DFT results

1. Co2Pt3Ni (0001) surface (P-3m1), 6.4 Å thick film: DFT (PBEsol) E_surf 1.49 J m-2
2. MoNi8 (100) surface (I4/mmm), 7.4 Å thick film: HISS (remark: doubtful: it includes the strain energy of another functional's geometry) E_surf 0.24 J m-2
3. La2ZnIn (110) surface (P4/mmm), 5.3 Å thick film: r²SCAN+SOC (remark: doubtful: the cells may differ in a second way, such as a distortion that only some of them made, so their differences needn't come from the stated change) E_surf 0.85 J m-2
4. Cu3Sn (Pm-3m), (111) surface, 6.6 Å film: SevenNet-l3i5 (machine-learned potential) E_surf 0.73 J m-2